Calculated properties

trigonal Ga4TeSeS2 (P3m1)
functional: DFT-LDA
remark: without LO-TO splitting
highest zone-center phonon frequency: 328 cm-1

trigonal Ta2NbO6 (P-3m1)
functional: CHGNet 0.3.0 (machine-learned potential)
remark: without LO-TO splitting
highest zone-center phonon frequency: 556 cm-1

InB2AlP4 (Amm2), -1% uniaxial strain along [001]
functional: GGA-PBEsol
remark: without LO-TO splitting
highest zone-center phonon frequency: 658 cm-1

monoclinic Pd2PSb2Cl (P21)
functional: PET-OMat-S (machine-learned potential)
remark: without LO-TO splitting
highest zone-center phonon frequency: 295 cm-1

hexagonal WNbS4 (P-6m2), biaxially strained by +0.5% in the (0001) plane
functional: GFN1-xTB (tight binding)
remark: without LO-TO splitting
highest zone-center phonon frequency: 431 cm-1

ZrMoCSi (R3m)
functional: PET-OMat-S (machine-learned potential)
remark: without LO-TO splitting
highest zone-center phonon frequency: 603 cm-1

hexagonal CrHf2Ti3N6 (P-6)
functional: MACE-MPA-0 (machine-learned potential)
remark: without LO-TO splitting
highest zone-center phonon frequency: 600 cm-1

PrN (Fm-3m), +1% biaxial strain in the (001) plane
functional: SevenNet-0 (machine-learned potential)
remark: without LO-TO splitting
highest zone-center phonon frequency: 186 cm-1

trigonal K4SbTaO6 (P3), -4.5% strain along [0001], no Poisson relaxation
functional: SevenNet-l3i5+D3(BJ) (machine-learned potential)
remark: without LO-TO splitting
highest zone-center phonon frequency: 786 cm-1

tetragonal Ti2NaCP (P4mm)
functional: PET-OMAD-S (machine-learned potential)
remark: without LO-TO splitting
highest zone-center phonon frequency: 583 cm-1

cubic Al3Rh (Pm-3m)
functional: DFT-LDA
remark: without LO-TO splitting
highest zone-center phonon frequency: 373 cm-1

monoclinic Ge2STe (Pm), biaxially strained by +1.6% in the (001) plane
functional: GGA-PBE
remark: without LO-TO splitting
highest zone-center phonon frequency: 263 cm-1

cubic SnF2 (Fm-3m)
functional: DFT-LDA
remark: without LO-TO splitting
highest zone-center phonon frequency: 236 cm-1

Hg2BiBr (P3m1)
functional: PET-OMAD-S (machine-learned potential)
remark: without LO-TO splitting
highest zone-center phonon frequency: 137 cm-1

SrAuSi3 (I4mm), +1.5% biaxial strain in the (001) plane
functional: GGA-PBEsol
remark: without LO-TO splitting
highest zone-center phonon frequency: 357 cm-1

cubic ZnMoCs2F6 (Fm-3m)
functional: GGA-PBE
remark: without LO-TO splitting
highest zone-center phonon frequency: 558 cm-1